| formula | symmetry | theory | calculated bandgap [eV] |
|---|---|---|---|
| C12H14Cl2P2O8 | P-1 | DD-r2SCANH | 5.8 |